| Formula | Symmetry | Method | Result |
|---|---|---|---|
| Dy5Ge3B | P63/mcm | DFT-r2SCAN | B 2p electron count per atom (filled states) 2.3; mean energy of the filled boron 2p states measured from the Fermi level -1.28 eV |
| Zr5NiAs3 | P63/mcm | DFT-r2SCAN | As 4p electron count per atom (filled states) 3.7; mean energy of the filled arsenic 4p states measured from the Fermi level -3.99 eV |
| Pd2InGe | P21/m | DFT-r2SCAN | Ge 4s electron count per atom (filled states) 1.5; mean energy of the filled germanium 4s states measured from the Fermi level -8.82 eV; Ge 4p electron count per atom (filled states) 2.6; mean energy of the filled germanium 4p states measured from the Fermi level -3.77 eV |
| MnNiRuGe | F-43m | DFT-r2SCAN | Ge 4s electron count per atom (filled states) 1.4; mean energy of the filled germanium 4s states measured from the Fermi level -10.34 eV; Ge 4p electron count per atom (filled states) 3.1; mean energy of the filled germanium 4p states measured from the Fermi level -4.93 eV |
| C16H17NO3 | P-1 | r2SCAN+rVV10 | C 2p electron count per atom (filled states) 2.8; mean energy of the filled carbon 2p states measured from the valence band edge -4.74 eV; H 1s electron count per atom (filled states) 0.7; mean energy of the filled hydrogen 1s states measured from the valence band edge -5.04 eV; O 2p electron count per atom (filled states) 4.5; mean energy of the filled oxygen 2p states measured from the valence band edge -3.51 eV |
| RuCuAl2 | Cmme | DFT-r2SCAN | Ru 4d electron count per atom (filled states) 7.7; mean energy of the filled ruthenium 4d states measured from the Fermi level -2.29 eV; Cu 3d electron count per atom (filled states) 9.7; mean energy of the filled copper 3d states measured from the Fermi level -3.25 eV; Al 3p electron count per atom (filled states) 2.2; mean energy of the filled aluminum 3p states measured from the Fermi level -3.89 eV |
| La2Ni3AgGe4 | P-4m2 | DFT-r2SCAN | La 5d electron count per atom (filled states) 2.3; mean energy of the filled lanthanum 5d states measured from the Fermi level -2.71 eV; La 4f electron count per atom (filled states) 0.2; mean energy of the filled lanthanum 4f states measured from the Fermi level -1.83 eV; Ni 3d electron count per atom (filled states) 8.9; mean energy of the filled nickel 3d states measured from the Fermi level -1.90 eV |
| MnCu4Zn | C2/m | DFT-r2SCAN | Mn 3d electron count per atom (filled states) 5.7; mean energy of the filled manganese 3d states measured from the Fermi level -3.19 eV; Cu 3d electron count per atom (filled states) 9.8; mean energy of the filled copper 3d states measured from the Fermi level -3.25 eV; Zn 3d electron count per atom (filled states) 10; mean energy of the filled zinc 3d states measured from the Fermi level -7.66 eV |
| Mn2PdAu9 | P4/mmm | DFT-r2SCAN | Mn 3d electron count per atom (filled states) 5.4; mean energy of the filled manganese 3d states measured from the Fermi level -3.78 eV; Pd 4d electron count per atom (filled states) 9.5; mean energy of the filled palladium 4d states measured from the Fermi level -2.11 eV; Au 5d electron count per atom (filled states) 9.7; mean energy of the filled gold 5d states measured from the Fermi level -4.60 eV |
| Ba2ZnS2F2 | P-4m2 | DFT-r2SCAN | F 2p electron count per atom (filled states) 5.8; mean energy of the filled fluorine 2p states measured from the valence band edge -4.18 eV |
| Na2PuSnCl8 | P2/m | r2SCAN+U | Pu 6d electron count per atom (filled states) 1.7; Pu 5f electron count per atom (filled states) 5.2; mean energy of the filled plutonium 5f states measured from the valence band edge -1.03 eV; Sn 5s electron count per atom (filled states) 1.5; mean energy of the filled tin 5s states measured from the valence band edge -5.93 eV; Sn 5p electron count per atom (filled states) 1.5 |
| La3Y13O24 | C2 | DFT-r2SCAN | O 2p electron count per atom (filled states) 4.9; mean energy of the filled oxygen 2p states measured from the valence band edge -1.43 eV |
| Y2Ir3CuSi4 | P-4m2 | DFT-r2SCAN | Y 4d electron count per atom (filled states) 2.1; mean energy of the filled yttrium 4d states measured from the Fermi level -2.87 eV; Ir 5d electron count per atom (filled states) 8.2; mean energy of the filled iridium 5d states measured from the Fermi level -3.43 eV; Cu 3d electron count per atom (filled states) 9.7; mean energy of the filled copper 3d states measured from the Fermi level -3.68 eV |
| Bi2CoMnO6 | C2/c | r2SCAN+U | Bi 6s electron count per atom (filled states) 1.8; mean energy of the filled bismuth 6s states measured from the valence band edge -8.48 eV; Bi 6p electron count per atom (filled states) 1.3; mean energy of the filled bismuth 6p states measured from the valence band edge -3.85 eV; Co 3d electron count per atom (filled states) 7.1; mean energy of the filled cobalt 3d states measured from the valence band edge -2.78 eV |
| CeNiGa2 | Cmmm | DFT-r2SCAN | Ga 4s electron count per atom (filled states) 1.1; mean energy of the filled gallium 4s states measured from the Fermi level -6.49 eV; Ga 4p electron count per atom (filled states) 2.2; mean energy of the filled gallium 4p states measured from the Fermi level -2.48 eV |
| Nb4V2Ge3C3 | C2/c | DFT-r2SCAN | Ge 4p electron count per atom (filled states) 2.8; mean energy of the filled germanium 4p states measured from the Fermi level -3.50 eV; C 2p electron count per atom (filled states) 3.2; mean energy of the filled carbon 2p states measured from the Fermi level -4.66 eV |
| CH5B9Br5Cs | P4/nmm | r2SCAN+rVV10 | Br 4p electron count per atom (filled states) 5.2; mean energy of the filled bromine 4p states measured from the valence band edge -1.99 eV |
| TaNb2In | Cmmm | DFT-r2SCAN | Ta 5d electron count per atom (filled states) 3.9; mean energy of the filled tantalum 5d states measured from the Fermi level -1.70 eV; Nb 4d electron count per atom (filled states) 4.3; mean energy of the filled niobium 4d states measured from the Fermi level -1.74 eV; In 5s electron count per atom (filled states) 1.0; mean energy of the filled indium 5s states measured from the Fermi level -6.27 eV |
| SrZn2AlGe | I4mm | DFT-r2SCAN | Zn 3d electron count per atom (filled states) 10; mean energy of the filled zinc 3d states measured from the Fermi level -7.58 eV; Al 3p electron count per atom (filled states) 3.1; mean energy of the filled aluminum 3p states measured from the Fermi level -2.68 eV; Ge 4s electron count per atom (filled states) 1.6; mean energy of the filled germanium 4s states measured from the Fermi level -8.74 eV |
| Ti12NiAl3 | P4/mmm | DFT-r2SCAN | Ti 3d electron count per atom (filled states) 3.0; mean energy of the filled titanium 3d states measured from the Fermi level -1.29 eV; Ni 3d electron count per atom (filled states) 8.8; mean energy of the filled nickel 3d states measured from the Fermi level -1.92 eV; Al 3p electron count per atom (filled states) 2.7; mean energy of the filled aluminum 3p states measured from the Fermi level -2.44 eV |
| SrLaPt8B2 | P6/mmm | DFT-r2SCAN | B 2p electron count per atom (filled states) 2.5; mean energy of the filled boron 2p states measured from the Fermi level -5.23 eV |
| KYSnSe4 | P21 | r2SCAN+rVV10 | K 3p electron count per atom (filled states) 6.0; mean energy of the filled potassium 3p states measured from the valence band edge -13.33 eV; Y 4d electron count per atom (filled states) 1.7; Sn 5s electron count per atom (filled states) 1.2; mean energy of the filled tin 5s states measured from the valence band edge -7.89 eV; Sn 5p electron count per atom (filled states) 2.1 |
| AgAuSn2Te4 | P2/m | r2SCAN+rVV10 | Ag 4d electron count per atom (filled states) 9.9; mean energy of the filled silver 4d states measured from the Fermi level -4.41 eV; Au 5d electron count per atom (filled states) 9.7; mean energy of the filled gold 5d states measured from the Fermi level -4.11 eV; Sn 5s electron count per atom (filled states) 1.7; mean energy of the filled tin 5s states measured from the Fermi level -6.69 eV |
| CaAuScTe3 | P21/m | r2SCAN+rVV10 | Au 5d electron count per atom (filled states) 9.8; mean energy of the filled gold 5d states measured from the valence band edge -4.67 eV; Sc 3d electron count per atom (filled states) 1.7; mean energy of the filled scandium 3d states measured from the valence band edge -2.73 eV; Te 5s electron count per atom (filled states) 1.8; mean energy of the filled tellurium 5s states measured from the valence band edge -11.51 eV |
| ZnGa6Sn | P4/mmm | DFT-r2SCAN | Zn 3d electron count per atom (filled states) 10; mean energy of the filled zinc 3d states measured from the Fermi level -7.79 eV; Ga 4s electron count per atom (filled states) 1.3; mean energy of the filled gallium 4s states measured from the Fermi level -5.29 eV; Ga 4p electron count per atom (filled states) 1.9; mean energy of the filled gallium 4p states measured from the Fermi level -4.39 eV |
| KNa4GeAs3 | Pnma | r2SCAN+rVV10 | K 3p electron count per atom (filled states) 6.0; mean energy of the filled potassium 3p states measured from the valence band edge -14.35 eV; Ge 4s electron count per atom (filled states) 1.3; mean energy of the filled germanium 4s states measured from the valence band edge -9.19 eV; Ge 4p electron count per atom (filled states) 2.7; As 4s electron count per atom (filled states) 1.7 |
| Ca6Sn2NSe | Fm-3m | r2SCAN+rVV10 | Se 4p electron count per atom (filled states) 5.4; mean energy of the filled selenium 4p states measured from the Fermi level -3.63 eV |
| Cs2RbCdF6 | Fm-3m | DFT-r2SCAN | F 2p electron count per atom (filled states) 5.7; mean energy of the filled fluorine 2p states measured from the Fermi level -1.66 eV |
| Y2Fe15Al2 | R-3m | DFT-r2SCAN | Y 4d electron count per atom (filled states) 2.3; mean energy of the filled yttrium 4d states measured from the Fermi level -2.12 eV; Fe 3d electron count per atom (filled states) 6.7; mean energy of the filled iron 3d states measured from the Fermi level -2.45 eV; Al 3p electron count per atom (filled states) 2.6; mean energy of the filled aluminum 3p states measured from the Fermi level -3.77 eV |
| Mn3CoAsP3 | Pm | DFT-r2SCAN | Mn 3d electron count per atom (filled states) 5.9; mean energy of the filled manganese 3d states measured from the Fermi level -2.67 eV; Co 3d electron count per atom (filled states) 8.0; mean energy of the filled cobalt 3d states measured from the Fermi level -2.30 eV; As 4s electron count per atom (filled states) 1.6; mean energy of the filled arsenic 4s states measured from the Fermi level -12.04 eV |
| Ni4GaAl3 | P4/mmm | DFT-r2SCAN | Ni 3d electron count per atom (filled states) 9.0; mean energy of the filled nickel 3d states measured from the Fermi level -2.36 eV; Ga 4s electron count per atom (filled states) 1.1; mean energy of the filled gallium 4s states measured from the Fermi level -7.92 eV; Ga 4p electron count per atom (filled states) 2.4; mean energy of the filled gallium 4p states measured from the Fermi level -4.76 eV |
| AuSbAs2 | C2/m | DFT-r2SCAN | As 4s electron count per atom (filled states) 1.8; mean energy of the filled arsenic 4s states measured from the Fermi level -11.14 eV; As 4p electron count per atom (filled states) 3.3; mean energy of the filled arsenic 4p states measured from the Fermi level -3.94 eV |